When LiCuS in P42/mmc is calculated with PET-OMat-S (machine-learned potential), the energy relative to the ordered F4̄3m structure is 17.34 meV/atom.